DFT results

Formula; System; Theory; Remark; Result
reaction Al(CH3CH(CH2)CH3)Cl* → Al(CH3CH(CH2)CH3)* + Cl* on Al-terminated θ-CuAl2(001); -; rev-vdW-DF2; this method puts whole depositions too far uphill; reaction energy (each species adsorbed separately) 0.27 eV
reaction Ta(N(CH3)2)* + H* → Ta* + HN(CH3)2* on N-terminated ε-TaN(10-11); -; RPBE//rev-vdW-DF2; this method puts whole depositions too far uphill; reaction energy (each species adsorbed separately) 1.52 eV
SiHF2* dissociation to SiHF* and F* on NiSi(010) with mixed Ni/Si termination (indexed with b < a < c); -; rev-vdW-DF2; not checked against measurements; reaction energy (each species adsorbed separately) -0.50 eV
HCOO* dissociation to HCO* + O* at the (111) surface of molybdenum; -; rev-vdW-DF2; not checked against measurements; reaction energy (each species adsorbed separately) -0.33 eV
the reaction Al(CH3)* + H* → Al* + CH4* on Cu(111); -; optB88-vdW//rev-vdW-DF2; this method puts whole depositions too far uphill; reaction energy (each species adsorbed separately) 0.36 eV
amorphous SiO2 with 4.1 OH/nm²; "reaction [C2H3O2]* + Ti(NMe2)4 → NMe2* + [C2H3O2]Ti(NMe2)3 (Ti(NMe2)4 = tetrakis(dimethylamido)titanium) at a full inhibitor layer of acetic acid (bound by AcOH + OH* → C2H3O2* + H2O; 3.4 per nm²), less one molecule per cell,, slab cell with a surface area of 1.45 nm²"; ωB97M-V//r2SCAN+rVV10; "not checked against measurements; one patch of a glass that a learned potential made; the slab has a lower form"; reaction energy (from the separated reactants to the adsorbed products) -1.41 eV
CH3C(CH2)CHC(CH3)CH2O* dissociation to CH3C(CH)CHC(CH3)CH2O* + H* at the (10-11) surface of ruthenium; -; RPBE//rev-vdW-DF2; not checked against measurements; reaction energy (each species adsorbed separately) -0.45 eV
Cu2O(100) with bridging OH at an areal density of 5.6/nm², standing in for copper's native oxide; reaction Ru(tmm)(CO)3 → Ru(tmm)(CO)2* + CO (Ru(tmm)(CO)3 = tricarbonyl(trimethylenemethane)ruthenium), slab cell with a surface area of 1.43 nm²; optB88-vdW//r2SCAN+rVV10; not checked against measurements; "reaction energy (from the separated reactants to the adsorbed products) 0.15 eV; reaction energy (from the separated reactants to the separated products) 0.50 eV; desorption energy of the gaseous product 0.36 eV"
otherwise hydrogen-terminated Ge(111) surface; reaction Br* + H* → HBr(g) (recombinative desorption) at two neighbouring top atoms (Ge-Br and Ge-H), lateral cell area of 1.25 nm²; r2SCAN+rVV10; not checked against measurements; reaction energy (to the separated products) 2.59 eV
reaction Ti(CH2)* → Ti* + CH2* on Al-terminated γ-TiAl(110); -; r2SCAN+rVV10//rev-vdW-DF2; "this method puts whole depositions too far uphill; the energy of spin polarization is rev-vdW-DF2's; the slab's lower magnetic state isn't used"; reaction energy (each species adsorbed separately) 0.37 eV
HCOO* dissociation to HCO* + O* at the (110) surface of tungsten; -; r2SCAN+rVV10//rev-vdW-DF2; not checked against measurements; reaction energy (each species adsorbed separately) -1.82 eV
the reaction CH3C(CH2)CH2* → CH3C(CH)CH2* + H* on Al-terminated RuAl(100); -; optB88-vdW//rev-vdW-DF2; not checked against measurements; reaction energy (each species adsorbed separately) 0.63 eV
amorphous AlN; reaction Al-N + NH3 → Al-NH2 + H-N of one molecule with one Al-N bond, at one 2.06 Å bond picked for a low transition state, with the attacked Al bonded to 5 N, and the leaving N to 4 Al at angles of 99°, 116° and 137° to the bond; r2SCAN+rVV10; "this method missed its lab check on reaction energies; a learned potential made the glass; other bonds change too; the search is unsure in glasses with a metal"; reaction energy (from the free gas and the empty glass, negative if favourable) 0.29 eV
SiF2I* dissociation to SiFI* + F* on Si-terminated PtSi(011) (cell axes ordered b < a < c); -; optB88-vdW//rev-vdW-DF2; not checked against measurements; reaction energy (each species adsorbed separately) -0.23 eV
the reaction CN* → C* + N* on Mo/N-terminated β-Mo2N(001); -; r2SCAN+rVV10//rev-vdW-DF2; not checked against measurements; reaction energy (each species adsorbed separately) -0.88 eV
clean Si(001)-2×1, strained by −1.5% in its plane; "reaction Ge (second layer) + Si (top layer) → Ge (top layer) + Si (second layer) (direct exchange between the top two layers; the two bonded atoms swap places directly, with no adatom or vacancy to help), 2.29 nm² cell"; RPBE//r2SCAN+rVV10; "not checked against measurements; a bare dimer is flat rather than buckled in some state"; "reaction energy -0.24 eV; reaction energy (to the product, at the best site found) -0.42 eV"